Computed values

Compound  Symmetry  System  Method  Remark  Result
F-43m CuI(111)B on I222 Ag2BaSnS4(100), fit 2  -  -  r2SCAN+rVV10 with HSE06 band edges  -  band offset VBM(film) − VBM(substrate) 0.270 eV; band offset CBM(film) − CBM(substrate) 1.50 eV
GaAs/In0.125Ga0.875As0.6875Sb0.3125 heterojunction, pseudomorphic on GaAs(001)  -  -  HSE06 + spin-orbit coupling  -  band offset CBM(second layer) − CBM(first layer) -0.0417 eV; band offset VBM(first layer) − VBM(second layer) -0.517 eV; computed energy gap of the first layer 1.30 eV; computed energy gap of the second layer 0.745 eV
Ar(110) on a MgPdF6(01-12) substrate, coincidence cell 2  -  -  r2SCAN+rVV10  -  interface separation energy 0.105 J m-2; minimum interfacial distance 3.08 Å; interfacial dipole energy -0.293 eV
Pt(110) on a HfSiO4(101) substrate, coincidence cell 2  -  -  r2SCAN+rVV10  -  minimum interfacial distance 2.11 Å; interfacial dipole energy 1.03 eV
PdCoO2(0001) deposited on AlSb(111)A, coincidence cell 3  -  -  r2SCAN+rVV10 with HSE06 band edges  this method failed a lab check: a barrier's change between two metals on one substrate  E_c − E_F at the interface 1.15 eV; E_F − E_v at the interface 0.405 eV
Mo3N2  R-3c  -  rev-vdW-DF2  -  E_form -0.42 eV atom⁻¹
MgSiN2(010) on a 4H SiC(11-20) substrate  -  -  r2SCAN+rVV10  -  interface separation energy 4.23 J m-2; minimum interfacial distance 1.79 Å; interfacial dipole energy -1.91 eV
Ir4BeZn2Ga  P4/mmm  partner: Cu(111)  a learned potential, on a structure that it relaxed and DFT didn't  -  MLIP work of adhesion W_ad with Cu(111) (MLIP-relaxed structure, no DFT relaxation) 4.42 J m-2
SnF4(001) on a perovskite CaSnO3(010) substrate  -  -  r2SCAN+rVV10  -  interface separation energy 0.539 J m-2; minimum interfacial distance 2.36 Å; interfacial dipole energy 2.08 eV
PtCoO2(0001) on a V2O5(001) substrate  -  -  r2SCAN+rVV10  this method failed a lab check: work of separation  interface separation energy 1.44 J m-2
Pm-3m VTc(110) on P42/mnm ZnF2(110)  -  -  r2SCAN+rVV10  this method failed a lab check: work of separation  interface separation energy 1.32 J m-2
Pbam Ru5Si3(110) on Pm-3m SrTiO3(110)  -  -  r2SCAN+rVV10 with HSE06 band edges  this method failed a lab check: a barrier's change between two metals on one substrate  E_c − E_F at the interface 0.360 eV; E_F − E_v at the interface 2.98 eV
Ho/InAs(110) contact  -  -  r2SCAN with HSE06 band edges  this method failed a lab check: a barrier's change between two contacts on one III–V crystal; this method failed a lab check: a barrier's change between two nitrides or other such compounds on Si or Ge; 4f levels left out  E_c − E_F at the interface -0.616 eV; E_F − E_v at the interface 0.865 eV
Pnma Mg2SiO4(100) on R-3m RbDyO2(0001)  -  -  r2SCAN+rVV10  -  interface separation energy 0.509 J m-2; minimum interfacial distance 2.83 Å; interfacial dipole energy 0.706 eV
Fe2CoB2  P4/mbm  -  DFT (r2SCAN)  -  highest magnetic moment on any atom 2.36 Bohr magnetons; saturation magnetic polarisation J_s 1.68 T; spin polarization ratio at the Fermi energy (absolute value) 45 %; energy of the lowest non-ferromagnetic order relative to the ferromagnetic state 116.4 meV per magnetic atom
ZrCuSiAs-type SmMnAsO  P4/nmm  -  DFT (r2SCAN)  -  E_form -2.15 eV atom⁻¹
HfZr4Ta2Nb3Al30  I4mm  -  DFT (r2SCAN)  -  volume 16.5 Å3/atom
Cd(0001) on an AlSb(111)B substrate, coincidence cell 2  -  -  r2SCAN+rVV10  -  minimum interfacial distance 2.73 Å; interfacial dipole energy -0.522 eV
Si0.1875Ge0.8125/Si0.9375Sn0.0625 heterojunction, pseudomorphic on Si(001)  -  -  HSE06 + spin-orbit coupling  -  band offset CBM(second layer) − CBM(first layer) -0.322 eV; band offset VBM(first layer) − VBM(second layer) 0.597 eV; computed energy gap of the first layer 0.571 eV; computed energy gap of the second layer 0.846 eV
Pt(100) on a SrTiO3(100) substrate  -  -  r2SCAN+rVV10  this method failed a lab check: work of separation  interface separation energy 2.02 J m-2
BeO(11-20) on RbHoSe2(10-14)  -  -  r2SCAN+rVV10 with HSE06 band edges  4f levels left out  band offset VBM(film) − VBM(substrate) -3.28 eV; band offset CBM(film) − CBM(substrate) 3.75 eV
CoGe2(110) on a cubic CuI(110) substrate  -  -  r2SCAN+rVV10  this method failed a lab check: work of separation  interface separation energy 1.21 J m-2
W2C(101) on a ScPdSb(110) substrate  -  -  r2SCAN+rVV10  this method failed a lab check: work of separation  interface separation energy 2.98 J m-2
Mo/Ga2AsSb(110) contact  -  -  DFT (r2SCAN)  -  γ_int 1.29 J m-2